Calculated properties

[r2SCAN+U] monoclinic AcCoKO4 (space group P21/m, #11): computed minimum direct energy gap = 1.94 eV, computed band gap with SOC = 1.91 eV
[HSE06] orthorhombic CrLiO4Rb2 (space group Fddd, #70): computed minimum direct energy gap = 2.54 eV